{"compound": "Si: the Si(001) surface with 2 Ge, 1 Sb and 1 Si added, structure 1355fe", "method": "PBEsol", "energy change from the start [eV]": 0.24}